First-principles data

[r2SCAN+SOC] FrNaH2 (P4/nmm), (100) surface, 4.5 Å film: ionisation energy = 3.96 eV
[HSE06 hybrid DFT] Zn3Mg2SSe4 (Cm), (010)-oriented surface, 4.0 Å film: ionisation energy = 6.75 eV
[N12] PdCsBr3 (C2/c), (110)-oriented surface, 19.0 Å film: ionisation energy = 4.88 eV
[HSE06+D3(BJ)] SnZrHf2S8 (Pm), atomically thin sheet, 1 layer: ionisation energy = 7.15 eV
[DFT-LDA] CaSrO2 (P4/mmm), (110)-oriented surface, 12.4 Å film: ionisation energy = 3.48 eV
[HSE06 hybrid DFT] Ga2InBAs4 (Cm), (010)-oriented surface, 5.9 Å film: ionisation energy = 5.40 eV
[DFT-LDA] InGeTe3 (P-31m), atomically thin sheet, 2 layers: ionisation energy = 5.40 eV
[TM] Tl2CaI4 (C2/m), (100)-oriented surface, 19.6 Å film (remark: doubtful: the cells may differ in a second way, such as a distortion that only some of them made, so their differences needn't come from the stated change): ionisation energy = 5.87 eV
[r2SCAN meta-GGA] AgScTe2 (P-421m), (100)-oriented surface, 13.4 Å film: ionisation energy = 5.49 eV
[optB88-vdW] ZnSe (R3m), (11-20)-oriented surface, 10.0 Å film: ionisation energy = 5.86 eV; vs experiment: ZnSe (F-43m): ionisation energy 6.82 eV (vacuum-cleaved surface)
[HSEsol] Hg4BeTe5 (Cm), (010)-oriented surface, 4.5 Å film: ionisation energy = 5.59 eV
[v2-sregTM] Y2O3, (001) film, about 13 Å thick, with Lu for the outermost Y: ionisation energy = 4.83 eV
[r2SCAN+D4+SOC] InTe (R-3m), atomically thin sheet, 2 layers: ionisation energy = 5.18 eV
[HSE12] Al2CaTe4, (100) surface slab, about 12 Å thick (on the ordered crystal's own axes): ionisation energy = 6.20 eV
[r2SCAN+D4] Zn3HgCdTe5 (R3m), (11-20)-oriented surface, 8.8 Å film: ionisation energy = 5.41 eV
[r2SCAN+D3(BJ)] TiHf2S5Se (Cm), atomically thin sheet, 3 layers: ionisation energy = 6.27 eV
[PBEsol+SOC] VMgO3 (Cmcm), (110)-oriented surface, 9.3 Å film: ionisation energy = 3.93 eV
[PBEsol+U+SOC] CoBaO2 (P3121), (10-10)-oriented surface, 6.6 Å film: ionisation energy = 3.96 eV
[GGA-PBEsol] Bi2Sb2S3Se3, neutral S-on-Bi antisite (3-fold site) in a sheet, 30-atom cell (remark: doubtful: it relaxed to a cell whose proportions differ from the given one's by over 8%): ionisation energy = 5.45 eV
[GGA-PBEsol] ScKSe2 (R-3m), (11-20)-oriented surface, 7.9 Å film: ionisation energy = 4.64 eV
[BEEF-vdW] NbLi2O3 (C2/m), (010)-oriented surface, 4.4 Å film: ionisation energy = 5.18 eV
[SG4] SrBaSi (Pnma), (100)-oriented surface, 16.8 Å film: ionisation energy = 1.71 eV
[r2SCAN meta-GGA] AgLi2AsS4 (I-42m), (100)-oriented surface, 8.3 Å film: ionisation energy = 5.92 eV
[r2SCAN meta-GGA] ZrCaO3 (R3c), (11-20)-oriented surface, 11.3 Å film: ionisation energy = 6.18 eV